First-principles data

AgHS [Aem2] / PET-OMAD-S+D3(BJ) (machine-learned potential) / heat of formation -0.09 eV atom⁻¹